Simulation summary

r²SCAN gives near-interfacial interstitial H in a stack of nitrided SiO2 on the polar faces of 4H-SiC (4.9 Å into the 4H-SiC from interface 1, the Si face, (0001), of 4H-SiC against nitrided SiO2, bonded to 1 C + 1 Si at charge +1, bonded to 2 Si at charge -1) (remark: one site in one model; its depth differs with its charge; the same calculation in HSE06 missed its lab check) a (+1/-1) charge transition level above the VBM of 4H-SiC of 1.55 eV.